Computed values

Task: estimate the rev-vdW-DF2 result for the reaction AlH3I* → AlH2I* + H* on Al/Cu-terminated η2-CuAl(001) (axes b < c < a).
Answer: length of the breaking Al-H bond in the transition state 2.65 Å, ν‡ (magnitude of the imaginary frequency, fixed slab) 316 cm-1, Bader charge on the adsorbate in the transition state (net) -0.96 e and ΔZPE‡ (forward) -0.07 eV

Task: estimate the rev-vdW-DF2 result for the reaction AlH3(N(CH3)3)* → AlH2(N(CH3)3)* + H* on Al/Co-terminated CoAl(110) precovered with 3.3 CH2CHCH2 per nm² (0.91 nm² cell).
Answer: length of the breaking Al-H bond in the transition state 2.43 Å, ν‡ (magnitude of the imaginary frequency, fixed slab) 459 cm-1, Bader charge on the adsorbate in the transition state (net) 0.28 e and ΔZPE‡ (forward) -0.05 eV

Q: What does rev-vdW-DF2 give for the reaction AlH(CH3)2* → Al(CH3)2* + H* on Al-terminated RuAl(100) precovered with 1.9 tmm per nm² (1.07 nm² cell, tmm: trimethylenemethane)?
A: The length of the breaking Al-H bond in the transition state is 2.32 Å, the ν‡ (magnitude of the imaginary frequency, fixed slab) is 1028 cm-1, the Bader charge on the adsorbate in the transition state (net) is -0.51 e and the ΔZPE‡ (forward) is -0.09 eV.

Q: What does rev-vdW-DF2 give for the reaction AlH(CH3)2* → Al(CH3)2* + H* on Al/Ir-terminated IrAl(110) precovered with 2.9 CH2CHCH2 per nm² (1.02 nm² cell) (remark: an earlier saddle may be higher)?
A: The length of the breaking Al-H bond in the transition state is 3.57 Å, the ν‡ (magnitude of the imaginary frequency, fixed slab) is 513 cm-1, the Bader charge on the adsorbate in the transition state (net) is 0.37 e and the ΔZPE‡ (forward) is -0.07 eV.

Task: estimate the rev-vdW-DF2 result for the reaction AlH(Me-amd)* → Al(Me-amd)* + H* on Al/Cu-terminated θ-CuAl2(101) (Me-amd: N,N'-dimethylacetamidinate).
Answer: length of the breaking Al-H bond in the transition state 2.56 Å, ν‡ (magnitude of the imaginary frequency, fixed slab) 171 cm-1, Bader charge on the adsorbate in the transition state (net) -0.55 e and ΔZPE‡ (forward) -0.03 eV

Task: estimate the rev-vdW-DF2 result for the reaction AlH(iPr-amd)* → Al(iPr-amd)* + H* on Al-terminated Ni2Al3(10-11) (iPr-amd: N,N'-diisopropylacetamidinate).
Answer: length of the breaking Al-H bond in the transition state 3.05 Å, ν‡ (magnitude of the imaginary frequency, fixed slab) 268 cm-1 and ΔZPE‡ (forward) -0.03 eV

Task: estimate the rev-vdW-DF2 result for the reaction AlH(CH3)2* → Al(CH3)2* + H* on Al-terminated Al3Ta(110) precovered with 3.6 N(CH3)2 per nm² (1.4 nm² cell).
Answer: length of the breaking Al-H bond in the transition state 2.98 Å, ν‡ (magnitude of the imaginary frequency, fixed slab) 204 cm-1, Bader charge on the adsorbate in the transition state (net) -1.20 e and ΔZPE‡ (forward) -0.07 eV